DFT results

DFT (r2SCAN) gives orthorhombic Co2FeSn3 in Cmmm (remark: not the ground state; doubtful: it relaxed to a cell whose proportions differ from the given one's by over 8%) a mean density of states in a window of roughly ±0.2 eV centred on EF of 0.504 states/eV per atom, a spin polarization near the Fermi level of 10.21 % and a maximum site-projected spin moment of 2.730 μ_B.